We ran DFT (r2SCAN) on wurtzite-structure CdSe (P6₃mc) with an In concentration of 1.1×10²¹ cm⁻³, i.e. 6.25% of the Cd replaced (neutral dopant repeated periodically, cell clamped at the dopant-free r2SCAN+rVV10 lattice, SO coupling ignored) (remark: the same calculation in HSE06 missed its lab check; the Fermi level is uncertain) and found that its height of the Fermi level above the valence band top is 2.335 eV and its doping-induced increase in optical bandgap is 1.272 eV.

We ran ωB97M-V/SMD//B3LYP-D4 on the wet-etch step in which aqueous HF2⁻ breaks the Sn-O bond of the SnO2 cluster model Sn(OH)3-OSn(OH)3 (extra explicit waters: 3, etchant: 1 M, path: new group binds to the metal first) (remark: this method missed its lab check; includes the metal's uptake of water; the metal may hold too few waters; forms with a further bridge, which can be much lower, were left out) and found that its product complex (PC) electronic energy relative to infinitely separated reactants is -215.5 kJ mol⁻¹.

When an extra In atom in hydrogenated amorphous silicon carbonitride (SiCN:H) with 21% H (charge +1, mean over cells' lowest sites) is calculated with DFT (r2SCAN) (remark: this method missed its lab check; the glass is a bond-switching model; the guest binds to a flaw of the glass in some cells), the distance from In to its nearest neighbor is 2.63 Å.

When an O atom (neighbours Ga at 1.88 Å (which has 4 O), Ga at 2.01 Å (5 O), In at 2.13 Å (5 O), In at 2.45 Å (5 O); 3.39 Å from the defect) at an O vacancy (charge 0; the missing O was bonded to 1 In, 1 Ga and 2 Zn; nearest metals In at 1.7 Å, Zn at 1.9 Å, Zn at 2.2 Å, Ga at 2.6 Å and In at 3.6 Å) in a-InGaZnO (In:Ga:Zn = 3:2:1) (broadening width 1 eV, energies corrected to reproduce the experimental peak in ZnO) is calculated with LAK with a full core hole on r²SCAN geometries (remark: not checked against measurements; a learned potential made the glass; includes a lasting rearrangement of the glass), the cross section at the 1st of 3 maxima in the O K-edge NEXAFS spectrum is 1.21 Mb, the O K-edge XANES peak height (absolute cross section, 2nd of 3 peaks) is 0.92 Mb and the O K-edge XANES intensity at the top of peak 3 of 3 (as a cross section) is 0.36 Mb.

When K on Si's site in CoSi2 in Fm-3m (rich limits set by the pure elements or spontaneous vacancies, ignoring other compounds) is calculated with optB86b-vdW on r²SCAN geometries (remark: not checked against measurements), the defect formation energy of dissolved K, Co-rich chemical potentials, bulk K reference is 4.87 eV and the defect formation energy of dissolved K, Si-rich chemical potentials, bulk K reference is 5.54 eV.

We ran RPBE//r²SCAN+rVV10 on the reaction Si-O-H* + GaMe3 → Si-O-GaMe2* + CH4 (next cycle's ligand exchange; following O-H* + SiCl4 → O-SiCl3* + HCl and then O-SiCl3* + H2O → O-SiCl2(OH)* + HCl and then O-SiCl2(OH)* + H2O → O-SiCl(OH)2* + HCl and then O-SiCl(OH)2* + H2O → O-Si(OH)3* + HCl; the grafted Si is bonded to one O of the surface) on α-cristobalite SiO2(101) with a single-silanol surface concentration of 4.9 × 10¹⁴ cm⁻² (computational cell spanning 1.63 nm^2) (remark: not checked against measurements) and found that its binding energy of the reactant to the surface (negative if bound) is 0.08 eV, its reaction energy from separated reactants to separated products is -0.81 eV, its reaction energy ΔE at the best site sampled, with reactants and products at infinite separation is -1.08 eV, its ΔE (separated reactants → adsorbed products, before desorption) is -0.72 eV and its ΔE_des (gaseous product) is -0.08 eV.

We ran HSE06 on r²SCAN geometries on an O atom (bonded to 1 In and 2 Ga; 3.43 Å from the defect) at an O vacancy with one H 2.6 Å away (charge -1; as H on metal; the missing O was bonded to 1 In and 2 Ga; the metals nearest to the vacant site are Ga at 1.4 Å, In at 1.9 Å, Ga at 2.1 Å, Zn at 3.1 Å and Ga at 3.4 Å) in a-InGaZnO (In:Ga:Zn = 1:4:1) (remark: such values missed their lab check; a learned potential made the glass; metals trap two of the electrons, and in HSE06 such forms are almost never as stable as charge +1) and found that its C_Q (e²qQ/h) of ¹⁷O is 5.53 MHz.

When Si-site Ir in Ti3SiC2 in P63/mmc, No. 194 is calculated with RPBE on r²SCAN geometries (remark: not checked against measurements), the dissolution energy of Ir with elemental bulk Ir and Si as reference states is 0.36 eV.

We ran HSE06 ΔSCF on r²SCAN+rVV10 geometries on a Cl atom (bonded to Si of the surface) of the adsorbed product of the step SiCl3* → SiCl2* + Cl* (earlier: Si2Cl6 dissociates at its bond to SiCl3; SiCl3 = trichlorosilyl) on clean β-Si3N4(0001) surface (surface concentration Γ = 0.67 nm⁻²) (remark: not checked against measurements; the surface is metastable, as it has a lower form; the product may have lower forms) and found that its Cl 2p3/2 binding energy minus that of Cl bonded to Si in gaseous Si2Cl6 is -2.14 eV.

We ran RPBE//rev-vdW-DF2 on atomic Cl adsorbed on Si-terminated MnP-type RhSi(011) (axes b < a < c) precovered with 4.4 CH2CHCH2 per nm² (periodic surface cell of 1.58 square nanometres) (remark: the same calculation in rev-vdW-DF2 missed its lab check on clean surfaces; the layer rearranges into a higher form than its reference, and a lower one may exist) and found that its adsorption energy E_ads (negative = bound) is -2.00 eV and its adsorption energy relative to that on the clean surface (positive = destabilized) is 1.30 eV.

We ran DFT (r2SCAN) on polar orthorhombic (Pca21) ZrO2 with Lu on 6.25% of the cation sites and compensating vacancies on 1.56% of the O sites ((001) film at -2% biaxial strain, one quasi-random Zr30Lu2O63 cell, uniform polarization reversal with the polar and spacer layers swapping roles) (remark: the same calculation in r2SCAN+rVV10 missed its lab check; real films switch at far lower fields) and found that its intrinsic coercive field from max. dE/dP along the path, forward switching is 7.6 MV/cm and its backward intrinsic coercive field (maximum-slope estimate from the switching path) is 6.2 MV/cm.

When Ge-site Si paired with an O vacancy defect in rutile GeO2 (charge +2, C2v symmetry, local vibrational mode: the only one, mainly a stretch of O-Si) is calculated with PBEsol at r²SCAN's lattice (remark: its lab check passed, but had no case like this), the harmonic frequency is 930 1/cm.